compound & symmetry & system & functional & remark & result \\
\hline
the reaction MoOCl4* → MoCl4* + O* on Si-terminated Mo3Si(110) precovered with 14.8 H per nm² & - & 1.35 nm² cell & harmonic transition-state theory on optB88-vdW//rev-vdW-DF2 & the same calculation in rev-vdW-DF2 missed its lab check on clean surfaces' barriers; the saddle has no imaginary mode on a rigid slab; the layer rearranges into a higher form than its reference, and a lower one may exist; any barrier to entering the layer is left out; the saddle is mainly another motion than the bond's breaking; may be too fast, as any rise to the separated fragments isn't counted & log10 of the reactive sticking coefficient at 300 °C, neglecting site blocking by the layer 0.0 \\
exit-channel complex of the gas-phase RhF6 + SiCl4 → RhClF5 + SiCl3F ligand exchange & - & quartet PES & ωB97X-D3(BJ) & - & Si-F bond distance (bond that forms during the reaction) 1.57 Å; bond order (Mayer) of the Si–F bond formed on going from reactants to products 1.23 \\
pristine wurtzite ZnO(10-10) & - & surface Zn atom (bonded to 3 O, and to Cl of the adsorbate; level with the adsorbate-free surface's top heavy atom) beside reacted BCl3 (split into BCl2 (on O and Zn) and Cl (on Zn)), surface concentration Γ = 0.75 nm⁻² & r2SCAN ΔSCF on r2SCAN+rVV10 geometries & its lab check passed, but had no case like this; its calibration, in a metal, may not carry over; other products may be lower & Zn 2p3/2 BE (vs. E_vac of the adsorbate-free surface, one-point calibration to experiment) 1026.41 eV \\
gas-phase [Co(tmeda)Cl2] + CH3 ⟶ [Co(CH3N(CH2)CH2CH2N(CH3)CH3)Cl2] + CH4 & - & tmeda: tetramethylethylenediamine & transition-state theory with Eckart tunneling on PBE0-D3(BJ)//ωB97X-D3(BJ) & not checked against measurements; spin-contaminated & log10 k at 100 °C (high-pressure limit, k in cm³ molecule⁻¹ s⁻¹) -17.6; log10 k at 200 °C (high-pressure limit, k in cm³ molecule⁻¹ s⁻¹) -16.9; log10 k at 300 °C (high-pressure limit, k in cm³ molecule⁻¹ s⁻¹) -16.4; log10 k at 400 °C (high-pressure limit, k in cm³ molecule⁻¹ s⁻¹) -15.9 \\
β-ZrF4(100) with one added ZrF4 unit & - & reaction Zr* + 4 F* + 4 Ga(NMe2)3(g) → Zr(NMe2)4(g) + 4 GaF(NMe2)2(g) at the added Zr atom (originally bonded to 6 F), 1.54 nm² cell & HSE06-D3(BJ)//r2SCAN+rVV10 & r2SCAN+rVV10 missed its lab check on which materials etch & net reaction energy per atom removed 3.53 eV \\
Ga2O3 in the amorphous phase & - & O atom (bonded to 3 Ga at 1.86 to 1.87 Å), quenched structure 5, no defects & r²SCAN & such values missed their lab check; a learned potential made the glass & C_Q (e²qQ/h) of ¹⁷O 5.64 MHz; η (EFG) 0.44 \\
wurtzite gallium nitride & No. 186 & complex of substitutional Cd on the Ga site and substitutional Cd on the Ga site (Cd_Ga–Cd_Ga), charge -1, spin 1/2, about Cs symmetry, nucleus: Cd with 4 N at 2.15 to 2.19 Å, part of the defect, 2.19 Å from the atom with the most spin, the lower in isotropic coupling's size of 2 such & r2SCAN on HSE06 geometries & - & net unpaired spin inside the atomic Voronoi polyhedron 0.032 electrons \\
surface-bound SiCH3 on silicon-terminated Mo5Si3(110) & - & - & rev-vdW-DF2 & - & total net Bader charge summed over the adsorbate atoms 0.05 e; ΔΦ upon adsorption (1 adsorbate per 1.01 nm²) -0.48 eV; largest harmonic frequency of the adsorbed species 3028 cm⁻¹ \\
4H-SiC & P63mc & Mg on Si's site next to Sc on Si's site, 4H polytype, charge -1, spin 1, on the hexagonal site of Si and the quasi-cubic site of Si, about C1 symmetry, nucleus: Sc with 4 C at 2.10 to 2.18 Å, part of the defect, 2.1 Å from the atom with the most spin & DD-PBE0 on HSE06 geometries & not checked against measurements; the ground state is unsure & e²qQ/h of ⁴⁵Sc 9.65 MHz \\
rutile tin dioxide & No. 136 & complex of substitutional Ta on the Sn site and substitutional Zn on the Sn site (Ta_Sn–Zn_Sn), charge 0, spin 1/2, about Cs symmetry, nucleus: O with 2 Sn at 2.14 to 2.17 Å and 1 Zn at 2.27 Å, with the most spin & r2SCAN on HSE06 geometries & - & ¹⁷O quadrupole coupling constant -11.4 MHz; net unpaired spin inside the atomic Voronoi polyhedron 0.796 electrons \\
bixbyite indium oxide & - & substitutional Re on the In site (Re_In), 6-fold O-coordinated In site, mean distance 2.18 Å, total magnetic moment 2 μB for q = +2 and 3 μB for q = +1, metastable configuration for q = +2 & HSE & such values missed their lab check & E(q = +2, Req of q = +1) − E(q = +2, Req of q = +2) 0.90 eV; SHR in charge state +2, from the geometry of charge state +1 18; effective phonon energy at charge +2, +2/+1 configuration coordinate 47 meV; E(q = +1, Req of q = +2) − E(q = +1, Req of q = +1) 0.94 eV; SHR in charge state +1, from the geometry of charge state +2 19; effective phonon energy at charge +1, +2/+1 configuration coordinate 46 meV \\
anatase TiO2:In,P (1 In and 1 P at Ti sites, 16-formula-unit cell) & - & lowest-energy config. found, stress = 0, SG Pm, ideal anatase axes a ≤ b & r2SCAN+rVV10 & not checked against measurements; includes local shifts around the defects & mean polar off-centring of titanium along the a axis 0.000 Å; mean Ti polar displacement along the b axis 0.010 Å; avg. Ti polar shift ∥ c 0.008 Å \\
1L MoS2 with 2.9 Cl_S substitutions per nm² & - & recoil ejection of MoCl2 from the surface, MoCl2 incl. shared ligands, outward surface-normal kick, 4 Mo-S, 4 Cl-Mo surface bonds, Mo 1.90 Å below the top atom, 1.40 nm² cell, 0 K & PBEsol on r2SCAN geometries & not checked against measurements & frozen-fragment dissociation energy for loss of neutral MoCl2 11.46 eV \\
gaseous CuH(vtms) & - & name: hydrido(vinyltrimethylsilane)copper & binary-encounter-Bethe (BEB) theory on G0W0 levels//ωB97X-D3(BJ) & not checked against measurements & rate coefficient for ionization by electron impact (Maxwell–Boltzmann distribution, k_BT_e = 2 eV) 5.7e-16 m³/s; rate coefficient for ionization by electron impact (Maxwell–Boltzmann distribution, k_BT_e = 3 eV) 4.3e-15 m³/s; rate coefficient for ionization by electron impact (Maxwell–Boltzmann distribution, k_BT_e = 5 eV) 2.8e-14 m³/s; rate coefficient for ionization by electron impact (Maxwell–Boltzmann distribution, k_BT_e = 10 eV) 1.4e-13 m³/s \\
amorphous oxide of In and Zn in the atomic ratio 2:1 & - & In atom (bonded to 5 O; to 6 O without the defect; 2.25 Å from the defect) at an O vacancy (charge +2; the missing O was bonded to 4 In and 1 Zn; nearest metals In at 2.3 Å, In at 2.3 Å, Zn at 2.4 Å, In at 2.4 Å and In at 2.5 Å) & LAK on r2SCAN geometries & such values missed their lab check, which had only other elements; a learned potential made the glass & ¹¹⁵In nuclear quadrupole coupling constant (C_Q) -226 MHz \\
adsorbate-free Ta(110) surface & - & ordered monolayer of the amine C6H7N (R-NH2 → RNH2*, R = phenyl), 3.72 molecules per square nanometre, with 2 in the computational cell & BEEF-vdW on rev-vdW-DF2 geometries & not checked against measurements & work function of the surface without the monolayer 5.02 eV \\